Computed values

[r2SCAN+rVV10//rev-vdW-DF2] the reaction AlH2F* → AlH2* + F* on Mo(110) (remark: the same calculation in rev-vdW-DF2 missed its lab check): activation barrier from the adsorbed reactant = 1.07 eV, energy of the transition state relative to the gas-phase reactant = -2.31 eV
[r2SCAN+rVV10//rev-vdW-DF2] reaction Ru(C6H6)(chd)* → Ru(chd)* + C6H6* on Ru(0001) precovered with 7.5 NH per nm², 1.59 nm² cell, chd: 1,3-cyclohexadiene (remark: the same calculation in rev-vdW-DF2 missed its lab check on clean surfaces' barriers; the path may rise further; only an estimate, as no saddle converged): activation barrier from the adsorbed reactant = 1.44 eV, energy of the transition state relative to the gas-phase reactant = 0.34 eV
[optB88-vdW//rev-vdW-DF2] elementary step CH2C(O)CHC(CH2)O* → CH2C(O)CHC(CH)O* + H* on CO-covered Rh(111) with 6.0 preadsorbed CO per nm², A = 1.01 nm² (remark: the same calculation in rev-vdW-DF2 missed its lab check on clean surfaces' barriers): activation barrier from the adsorbed reactant = 1.25 eV, reverse activation barrier from the separately adsorbed products = 0.61 eV, energy of the transition state less that on the clean surface, both relative to the gas = 0.33 eV